Simulation summary

Compound; Symmetry; System; Functional; Remark; Result; measured
Li2MgSiS4; I-42m; -; DFT-LDA; -; "TD-DFT optical penetration depth δ_p at λ = 30.4 nm 430.9 nm; TD-DFT optical penetration depth δ_p at λ = 58.4 nm 25.6 nm; TDDFT reflectance at 30.4 nm 0.13 %; TDDFT reflectance at 58.4 nm 5.8 %; absorption length ratio L_abs(30.4 nm)/L_abs(58.4 nm) 16.8"; -
AgZnInSe3; Cm; -; r2SCAN+rVV10; -; m_e* 0.09 m_e; -
monoclinic Be2VO3F3; C2; -; DFT-LDA; without LO-TO splitting; ω_max(Γ) 1086 1/cm; -
cubic LaPd3H4; Pm-3m; -; r2SCAN meta-GGA; -; formation energy per atom -0.17 eV per atom; -
KHSe; P4mm; -; r2SCAN+rVV10; -; formation energy per atom -0.77 eV per atom; KHSe (R-3m): formation enthalpy -35.9 kcal/mol (298 K)
NaNbWB6; R3m; -; phonons alone in r2SCAN, at 300 K; -; electron MFP at 300 K from r²SCAN 22.9 nm; -
orthorhombic Li2PdPt; Imm2; -; DFT (PBEsol); -; electron-phonon resistivity at 300 K 4.2 μΩ-cm; -
MgIr7; Fm-3m; -; r2SCAN meta-GGA; -; "crystal density 19.95 g/cm3; energy relative to competing phases -15 meV/atom; E_coh per atom 6.60 eV per atom; density of states at the Fermi energy 0.73 per eV per atom"; -
cubic Ca3Ni4In4; I-43m; -; PBEsol with the coupling to phonons; -; electronic specific heat coefficient γ 14.49 mJ/(mol K²); -
monoclinic K3(NO2)2I; C2/m; -; r2SCAN meta-GGA; -; average volume per atom 23.6 Å3/atom; -
L21 Cu2ZrIn; -; -; PBEsol with the coupling to phonons; -; electronic specific heat coefficient γ 4.17 mJ/(mol K²); -
LaPt3Cd4; P4/mmm; -; DFT (PBEsol); -; "crystal density 11.44 g/cm3; density of states at the Fermi energy 0.42 per eV per atom"; -
SrUO4; R-3m; -; BEEF-vdW; -; formation energy per atom -3.23 eV per atom; formation enthalpy -469.6 kcal/mol (α, 298 K, solution calorimetry)
InGa2Se3; C2/c; -; r2SCAN+rVV10; -; average volume per atom 26.2 Å3/atom; -
Ca2H2Te3; C2/m; no spin; r2SCAN+rVV10; -; "crystal density 4.08 g/cm3; E_coh per atom 3.27 eV per atom"; -
trigonal BaGaO(BO3); P3; -; DFT (PBEsol); -; calculated band gap 3.32 eV; -